Crystal & Space group & System & Theory & Result \\
\hline
Pt4GeSi3 & Pm & +0.8% uniaxial strain along [010] & rSCAN & density of states within about 0.2 eV of the Fermi level 0.228 states/eV per atom \\
PdNiIn & P4/nmm & - & BLYP & density of states within about 0.2 eV of the Fermi level 0.545 states/eV per atom \\
Zr$_2$CO & P4/mmm & - & r²SCAN & density of states within about 0.2 eV of the Fermi level 0.356 states/eV per atom; mean Fermi velocity 7.619 10⁵ m/s; shear modulus (Hill average) 139.5 GPa; Young's modulus (Hill average) 348.4 GPa; elastic constant C11 398.0 GPa; elastic constant C12 199.9 GPa \\
TiCrAlC & P63mc & - & LDA & density of states within about 0.2 eV of the Fermi level 0.575 states/eV per atom \\
HgZnBiBr & P3m1 & on the lattice of HgZnBiI & LDA & density of states within about 0.2 eV of the Fermi level 0.211 states/eV per atom; mean Fermi velocity 4.108 10⁵ m/s \\
PtNi$_3$Al$_4$ & Cmmm & - & PBEsol & density of states within about 0.2 eV of the Fermi level 0.370 states/eV per atom \\
Ag3AuCu2Sn2 & Amm2 & at 20 GPa & PBEsol & density of states within about 0.2 eV of the Fermi level 0.247 states/eV per atom \\
Re2HgGa & P4/mmm & - & optB88-vdW & density of states within about 0.2 eV of the Fermi level 0.927 states/eV per atom; mean Fermi velocity 4.508 10⁵ m/s \\